Task: estimate the DFT-r2SCAN result for an O atom (bonded to 2 Ga and 1 Zn; 3.96 Å from the defect) at interstitial H (charge -1; as H on metal; nearest metals Zn at 1.6 Å, Ga at 1.8 Å, Ga at 2.7 Å, Ga at 2.8 Å and Ga at 2.8 Å) in amorphous ternary oxide containing gallium and zinc in a mole ratio of 5 to 1 (remark: not checked against measurements; a learned potential made the glass; usually not the lowest form at this charge; without the cell's charged background, about 0.2 eV higher per unit of positive charge; with the core hole its sign may differ).
Answer: initial-state ΔBE(O 1s) vs. the O mean in the defect-free film -0.05 eV and O 1s binding energy shift in the initial-state approximation, relative to the same atom without the defect 0.01 eV

Q: What does DFT-r2SCAN give for an O atom (bonded to 2 In and 1 Ga; 3.98 Å from the defect) at an O vacancy holding one H (charge -1; as H on metal; the missing O was bonded to 1 In and 2 Ga; nearest metals Ga at 1.6 Å, Ga at 1.6 Å, In at 2.3 Å, In at 3.4 Å and Ga at 3.6 Å) in amorphous ternary oxide containing indium and gallium in a mole ratio of 1 to 1 (remark: not checked against measurements; a learned potential made the glass; metals trap two of the electrons, and in HSE06 such forms are almost never as stable as charge +1; without the cell's charged background, about 0.2 eV higher per unit of positive charge; with the core hole its sign may differ)?
A: The initial-state ΔBE(O 1s) vs. the O mean in the defect-free film is -0.37 eV and the O 1s binding energy shift in the initial-state approximation, relative to the same atom without the defect is -0.08 eV.

Task: estimate the DFT-r2SCAN result for an O atom (bonded to 3 In; 3.24 Å from the defect) at an O vacancy holding one H (charge +1; as H on metal; the missing O was bonded to 3 In and 1 Ga; nearest metals In at 2.1 Å, In at 2.1 Å, Ga at 2.4 Å, In at 2.6 Å and In at 3.6 Å) in amorphous ternary oxide containing indium and gallium in a mole ratio of 3 to 1 (remark: not checked against measurements; a learned potential made the glass; without the cell's charged background, about 0.2 eV higher per unit of positive charge; with the core hole its sign may differ).
Answer: initial-state ΔBE(O 1s) vs. the O mean in the defect-free film -0.55 eV and O 1s binding energy shift in the initial-state approximation, relative to the same atom without the defect 0.05 eV

Q: What does DFT-r2SCAN give for an O atom (bonded to 3 In and 1 Zn; 2.60 Å from the defect) at an O vacancy holding two H (charge 0; as two H on metals; the missing O was bonded to 3 In; nearest metals In at 2.0 Å, In at 2.3 Å, In at 2.5 Å, Zn at 2.9 Å and In at 3.4 Å) in amorphous ternary oxide containing indium and zinc in a mole ratio of 5 to 1 (remark: not checked against measurements; a learned potential made the glass; with the core hole its sign may differ)?
A: The initial-state ΔBE(O 1s) vs. the O mean in the defect-free film is 0.27 eV and the O 1s binding energy shift in the initial-state approximation, relative to the same atom without the defect is 0.23 eV.